Calculated properties

clean InP(110), etch step *InCl + Cl2(g) → *InCl-Cl + Cl (on 1 P), where Cl is shared with In (Cl2 splitting its Cl-Cl bond; once the site has reacted with 1 Cl2), cell area 1.47 nm²
functional: r²SCAN+rVV10
remark: the saddle covers only a later part of the step
zero-point energy correction to the activation barrier, measured from the initial state of the path: -0.01 eV
zero-point contribution to the energy of the transition state above the separated reactants: 0.02 eV

non-crystalline TiSi2O6, one triplet O2 molecule, site of lowest insertion energy in one supercell, nearest atom of the unperturbed glass 2.61 Å from its center, tightest contact O–Ti 2.57 Å
functional: rev-vdW-DF2 on r²SCAN+rVV10 geometries
remark: not checked against measurements; a learned potential made the glass; the search can miss sites where the gas takes an electron or reacts
gas insertion energy E_ins (w.r.t. the free gas, negative for binding): -0.11 eV

the reaction N(CH3)2* → CH3NCH2* + H* on Si-terminated Mo3Si(110) precovered with 11.8 Si per nm², 1.35 nm² cell
functional: harmonic transition-state theory on rev-vdW-DF2
remark: this method missed its lab check on clean surfaces' barriers; the surface itself rearranges; the barrier may be too low, as DFT didn't follow the whole path
base-10 logarithm of the forward reaction rate constant in s⁻¹ at 200 °C: -2.3
base-10 logarithm of the forward reaction rate constant in s⁻¹ at 300 °C: 0.2
base-10 logarithm of the forward reaction rate constant in s⁻¹ at 400 °C: 2.0
log10 of the reverse rate constant in s⁻¹ at 300 °C, per site at unit coverages: 1.0

NbAl3 [I4/mmm], Ca on Nb's site, rich limits set by the pure elements or spontaneous vacancies, ignoring other compounds
functional: PBEsol on r²SCAN geometries
remark: not checked against measurements
dissolution energy of Ca from bulk Ca (Nb-rich): 2.31 eV
dissolution energy of Ca from bulk Ca (Al-rich): 0.61 eV

carbon dangling bond with three silicon back bonds near the interface between SiO2 and the polar surfaces of 4H-SiC, 0.8 Å into the 4H-SiC from interface 2, the C face, (000-1), of 4H-SiC against SiO2, total charge -1, reaction: C-H + H in a bond of the channel → bare C + H2
functional: r²SCAN
remark: one path at one site in one model; the bonds that change differ from those named; more than one step, with one saddle converged; only one step of a longer route, starting from an intermediate; the bond breaks after this top; only H's modes are counted, with one too many at the saddle; the same calculation in HSE06 missed its lab check
vibrational zero-point term in the forward activation barrier for ¹H: -0.146 eV
ΔE_ZPE‡ (forward, D): -0.103 eV
zero-point vibrational energy correction to the reverse activation barrier, ordinary hydrogen (¹H): 0.121 eV
ZPE(transition state) − ZPE(final state) for deuterium: 0.085 eV

a-In-Ga-O (cation ratio In:Ga = 1:2), O atom (bonded to 2 In and 1 Ga; 3.23 Å from the defect) at an O vacancy (charge 0; the missing O was bonded to 2 In and 1 Ga; nearest metals In at 1.8 Å, Ga at 1.8 Å, In at 2.5 Å, Ga at 3.6 Å and Ga at 3.6 Å)
functional: LAK on r²SCAN geometries
remark: such values missed their lab check; a learned potential made the glass
C_Q(¹⁷O): 5.36 MHz

β-Si3N4(0001) with 6.0 NH2 and 6.0 NH per nm², reaction N-H* + In(acac)3 → N-In(acac)2* + Hacac (first ligand exchange), 1.50 nm² cell
functional: r²SCAN+rVV10
position of the slab's highest filled level on the vacuum scale prior to the reaction step: -4.24 eV
lowest unoccupied orbital energy of the unreacted slab on the vacuum scale: -0.54 eV
highest occupied level of the slab relative to the vacuum level after the reaction and removal of any gaseous product: -3.82 eV
lowest unoccupied energy level of the product slab with respect to vacuum, without any gaseous by-product: -1.93 eV

wurtzite GaN [P63mc, #186], V_Ga–Sc_Ga complex, charge -1, spin 1, about Cs symmetry, nucleus: Ga with 4 N at 1.92 to 1.95 Å, 1.92 Å from the atom with the most spin, mean of 2 alike
functional: HSE
remark: the isotropic part lacks core polarization
smallest-magnitude principal value of the ⁶⁹Ga hyperfine tensor: -50.7 MHz
⁶⁹Ga principal hyperfine coupling constant (second largest in magnitude): -51.9 MHz
largest-magnitude principal value of the ⁶⁹Ga hyperfine tensor: -52.4 MHz

a shorted capacitor of tetragonal (P4mm) KNbO3 (001) between Ru-ended RuAl(001) electrodes, 16 cation planes thick, ending in NbO2 below and KO above, CsCl-type RuAl strained to fit the film, abrupt single-domain model, polarized away from the top interface
functional: PBEsol with a finer k-mesh on r²SCAN+rVV10 geometries
remark: the same calculation in HSE06 missed its lab check; the electrode is strained by up to 5.8%; sensitive to the k-mesh; carriers spilled into the film in r2SCAN+rVV10, so barriers and fields reflect a pinned band edge, not the interface
EC − EF at the interface that the polarisation points away from: 0.08 eV
EC − EF at the interface that the polarisation points towards: -0.25 eV
depth of the valence-band maximum below the electrode Fermi level (P away from the interface): 1.47 eV
hole SBH at the interface on the head side of the polarization vector: 1.80 eV

zircon-type HfSiO4, point defect Y_Hf, charge 0, spin 1/2, about C1 symmetry, nucleus: O with 1 Si at 1.64 Å and 2 Hf at 2.14 to 2.26 Å, 2.66 Å from the atom with the most spin
functional: HSE
remark: the defect's images may have set the spin's place
isotropic ¹⁷O HFCC: -5.30 MHz
A_dip(¹⁷O) (A∥ = A_iso + 2A_dip): -2.58 MHz
quadrupolar coupling constant χ of oxygen-17: 3.41 MHz
η_EFG: 0.82
Voronoi atomic spin population ρ: 0.013 electrons
l = 0 projected spin population in the atom's PAW sphere: 0.001 electrons

Te on Si's site near the interface of pseudomorphic Si0.75Ge0.25 on Si(001), 2.0 Å into the Si from interface 1, at a site bonded to 4 Si
functional: HSE
remark: one site in one model; this method missed its lab check
ε_vert(0→+1) − E_VBM(Si0.75Ge0.25): 0.73 eV
reorganisation energy released in charge state +1 after vertical charge transition from 0: 0.01 eV
configuration coordinate displacement ΔQ for the +1/0 transition: 0.3 amu^½ Å

bare rutile SnO2(110), ordered monolayer of the carboxylic acid C9H18O2 (R-COOH → RCOO* + H*, R = octyl, H* on a surface anion), 4.66 molecules per nm², 2 per cell
functional: r²SCAN+rVV10 on rev-vdW-DF2 geometries
remark: not checked against measurements; sensitive to the slab's thickness; not every molecule is bonded to the surface; protons moved, so the layer isn't quite the equation's product
ΔE_rxn per molecule (vs uncoated surface + gas, negative if favourable): -2.65 eV

Al2O3 on indium-terminated (001) InP, P on In's site (charge +2; 0.4 Å into the InP from the interface; nearest its centre are P at 0.0 Å, O at 1.5 Å and O at 1.5 Å) in a stack
functional: PBEsol on HSE06 geometries
remark: atoms' shifts narrowly missed their lab check; one small model of the interface; includes a wider rearrangement of the stack; atoms move off their sites
change in O 1s binding energy on introducing the defect (initial-state model, single atom, lower in value of 2 kinds of site 1.5 Å from the defect centre): 1.04 eV
defect-induced initial-state O 1s binding-energy shift for one atom 1.5 Å from the defect center (higher-valued of 2 site types at that distance): 1.74 eV
defect-induced O 1s core-level binding-energy shift without final-state effects, for an individual atom 1.6 Å from the defect centre: 2.15 eV
defect-induced P 2p core-level binding-energy shift without final-state effects, for an individual atom 2.2 Å from the defect centre: 0.91 eV
defect-induced Al 2p core-level binding-energy shift without final-state effects, for an individual atom 2.9 Å from the defect centre: 1.18 eV
defect-induced In 3d core-level binding-energy shift without final-state effects, for an individual atom 3.0 Å from the defect centre: 1.18 eV

monoclinic HfO2 [P21/c], Ti on Hf's site next to a vacancy of O, on the O site with 3 Hf neighbours at a mean 2.08 Å, net spin 0 μB at charge +2 and 1 μB at charge +1
functional: HISS
configuration coordinate displacement ΔQ for the +2/+1 transition: 1.74 amu^½ Å
ΔR_max between charge states +2 and +1: 0.12 angstrom

Al2Sc [Fd-3m, #227], free-standing (111) slab, 2.4 nm thick,, atomic layers: 21, termination: Al on Sc (both faces), unrelaxed first interlayer spacing: 1.64 Å, temperature: 300 K, current direction: [10-1]
functional: RPBE on rescaled r²SCAN geometries
remark: not checked against measurements
Sharvin conductance per unit width: 13.6 G₀/nm
Sharvin conductance per unit cross section GSh/A: 0.435 ×10¹⁵ S/m²
(G_bal/A)/(G_bal/A)_bulk: 0.816
σ/σ_bulk in the constant relaxation time approximation with τ = τ_bulk: 0.634

Si0.5Ge0.5(100)-(2×1), with one Cl on each dimer atom, surface Cl atom (bonded to Si of the adsorbate; 2.3 Å above the adsorbate-free surface's top heavy atom) beside reacted SiH3(NiPr2) (split into C6H16ClNSi (with Cl from the slab, with no bond to the surface) and H (on Ge)), coverage 0.82 per nm²
functional: PBEsol ΔSCF on r²SCAN+rVV10 geometries
remark: its lab check passed, but had no case like this; one random arrangement of the alloy; other products may be lower
Cl 2p3/2 core ionization energy (relative to the vacuum level of the surface with no adsorbate, calibrated using one experimental peak): 204.41 eV

H2O adsorbate on Mo(110) precovered with ethylcyclopentadienyl at an areal density of 2.3 nm⁻², A = 1.75 nm²
functional: rev-vdW-DF2
remark: this method missed its lab check on clean surfaces
adsorption energy, with more negative values meaning stronger binding: -0.31 eV

fcc Ir Σ9 (221)[1-10] symmetrical tilt grain boundary containing H, interstitial solute, 4.51×10¹⁴ atoms/cm²
functional: LAK + Landauer transport
remark: the same calculation in r2SCAN missed its lab check on pure metals' clean boundaries; may not be converged
ΔγGB (specific resistance change from the clean GB): 0.054 fΩ m²
specific resistance: 0.728 fΩ m²
average electron reflection coefficient: 58.4 %
Landauer–Büttiker conductance per unit area: 0.8017 ×10¹⁵ S/m²

thermal ALD of Co on Co(0001) from Co(Me-amd)2, then O3, doses: 10 Pa for 2 s then 100 Pa for 10 s, with 5 s purges, Me-amd: N,N'-dimethylacetamidinate
functional: a mean-field microkinetic model on r²SCAN+rVV10//rev-vdW-DF2 (worse than guessing on published processes)
remark: this model missed its lab check; the growth of metal is probably false, as such processes give oxides; the model has no sink for the precursor's carbon, so any that stays limits growth; the precursor may be bound too weakly, as this method favours another spin; saturation is unsure, as dense layers rebuild the surface; self-limited growth
net GPC (Co, 400 °C): 2.9 atoms/nm²

P_Co substitutional defect at the Σ9 (221)/[1-10] symmetric tilt GB in fluorite CoSi2, number of solute atoms per unit GB area = 0.79 nm⁻²
functional: r²SCAN + Landauer transport
remark: this method missed its lab check on pure metals' clean boundaries; the solute hardly binds there; the solute's site lies off the boundary plane; may not be converged
ΔγGB (specific resistance change from the clean GB): 0.1 fΩ m²
specific resistance: 2.08 fΩ m²
average electron reflection coefficient: 62.8 %
Landauer–Büttiker conductance per unit area: 0.3021 ×10¹⁵ S/m²

α-quartz SiO2 [P3221], Hf on Si's site next to Zr on Si's site, charge -1, spin 1/2, about C1 symmetry, nucleus: O with 1 Hf at 1.92 Å and 1 Zr at 1.98 Å, 1.98 Å from the atom with the most spin
functional: r²SCAN on HSE06 geometries
remark: a lower, rearranged state exists; in a test radical the isotropic part was over 25% off the all-electron value
isotropic ¹⁷O HFCC: -8.44 MHz
A_dip(¹⁷O) (A∥ = A_iso + 2A_dip): -10.1 MHz

substitutional P on the Ta site in amorphous Ta4N, mean of the per-site values
functional: RPBE on r²SCAN geometries
remark: not checked against measurements; a learned potential made the glass; some hops don't start from their lowest state; some hops end in hardly any well; sites were chosen for an easy hop of the host's atom
jump barrier into an adjacent tantalum vacancy: 1.69 eV

beta-Ga2O3, point defect Br_O, O_3c site (2 oct. Ga nearest neighbors), charge +1 e, defect conc. 1E20/cm³, w/o free-carrier scattering, directional avg.
functional: r²SCAN + T-matrix and Boltzmann transport
remark: this method missed its lab check on dopants that give free carriers
lattice thermal conductivity at 300 K with defect scattering from the mass difference only: 17.4 W/(m K)

Nb [Im-3m], W on Nb's site at the 1/2⟨111⟩ screw dislocation, Burgers vector 1/2⟨111⟩, line along ⟨111⟩, one defect per 8.5 Å of line
functional: GGA-PBEsol
remark: the same calculation in r2SCAN missed its lab check in other metals; only the best place tried, as it's hardly bound or is repelled
segregation energy to the dislocation, sign chosen so that positive means attraction: -0.02 eV

hexagonal La2O3 [P-3m1, #164], V_O–Sr_La complex, charge 0, spin 1/2, on the O site with 6 La at a mean 2.73 Å, about Cs symmetry, nucleus: La with 7 O at 2.35 to 2.73 Å, 3.82 Å from the atom with the most spin, mean of 2 alike
functional: PBEsol on HSE06 geometries
remark: the isotropic part lacks core polarization
¹³⁹La Fermi contact hyperfine coupling: 13.8 MHz
b(¹³⁹La) (A∥ = a_iso + 2b): 0.17 MHz

clean amorphous Al2O3 surface, surface Al atom (bonded to 3 O, and to N of the adsorbate; 0.2 Å below the adsorbate-free surface's top heavy atom) beside intact adsorbed aniline, coverage 0.90 × 10¹⁴ cm⁻²
functional: r²SCAN on r²SCAN+rVV10 geometries
remark: one small patch, and a learned potential made the glass
ground-state q_Bader(Al): 2.46 e
Bader charge of Al with the core hole (hole charge included): 2.90 e

HfB2 [P6/mmm, #191], F diffusing interstitially, direction of minimum diffusion coefficient: [001]
functional: RPBE + harmonic transition-state theory on rescaled r²SCAN geometries and vibrations
remark: not checked against measurements; most of the impurity would be trapped at vacancies, so a measured diffusivity would be lower
log10 diffusivity (m²/s, T = 100 °C): -30.4
log10 diffusivity (m²/s, T = 400 °C): -19.2
log10 diffusivity (m²/s, T = 800 °C): -14.0
diffusion Ea (local Arrhenius slope, 400 °C): 1.86 eV
log10 of the diffusion pre-exponential factor D0 (m²/s) at 400 °C: -5.3

layered hexagonal (held flat) AlN with O on 6.25% of the anion sites and compensating vacancies on 2.08% of the cation sites, clamped to the wurtzite phase's (0001) plane at 0% biaxial strain, Al47N45O3 cell
functional: r²SCAN
remark: not checked against measurements
a-axis lattice parameter: 3.108 angstrom
c lattice parameter: 4.393 angstrom

wurtzite AlN [P63mc], Mg on Al's site next to a vacancy of N, charge +1, spin 1/2, about Cs symmetry, nucleus: N with 4 Al at 1.84 to 1.92 Å, 1.84 Å from the atom with the most spin, mean of 2 alike
functional: r²SCAN on HSE06 geometries
¹⁴N quadrupole coupling constant e²qQ/h: 0.36 MHz
Voronoi atomic spin population ρ: 0.026 electrons

reaction Ru(C6H6)(chd)* → Ru(chd)* + C6H6* on Al/Ru-terminated RuAl(110), chd: 1,3-cyclohexadiene
functional: optB88-vdW//rev-vdW-DF2
remark: the same calculation in rev-vdW-DF2 missed its lab check; the path may rise further; only an estimate, as no saddle converged
activation energy (Ea) relative to the adsorbed reactant state: 1.42 eV
transition-state energy relative to the gas-phase reactant: 0.33 eV

interstitial O near the interface of amorphous Al2O3 on bixbyite In2O3(001), 0.0 Å into the amorphous Al2O3 from interface 2, bonded to 2 Al + 1 O at charge +2, bonded to 4 In at charge -2
functional: r²SCAN
remark: one site in one model; one charge is only metastable; its depth differs with its charge; the same calculation in HSE06 missed its lab check
ε(0/-1) above EV of bixbyite In2O3: 2.13 eV

tetragonal SrTiO3 [I4/mcm], Ag on Ti's site, charge -1, spin 1, about C1 symmetry, nucleus: Ti with 6 O at 1.88 to 2.05 Å, 3.93 Å from the atom with the most spin, mean of 2 alike
functional: HSE
remark: hardly checked against measurements for such a metal; some of the distortion may be the host's own
principal titanium-47 hyperfine parameter closest to zero: -3.69 MHz
intermediate-magnitude principal value of the ⁴⁷Ti hyperfine tensor: -3.71 MHz
principal titanium-47 hyperfine parameter of greatest magnitude: -6.94 MHz
core spin-polarisation contribution to the ⁴⁷Ti Fermi contact term: 0.49 MHz